According to LDA, a 2D sheet of TiSnS$_{4}$ (P2/m) (4L) (remark: doubtful) has an electronic density of states near the Fermi level (within about 0.2 eV) of 0.198 states/eV per atom.
At the GGA-PBEsol level, the CoNi (110) surface (P4/mmm) (thickness t = 5.2 Å) shows an electronic density of states near the Fermi level (within about 0.2 eV) of 1.562 states/eV per atom, a spin polarization near E$_{F}$ of -77.91 % and a largest single-site spin moment (m$_{max}$) of 1.931 μB.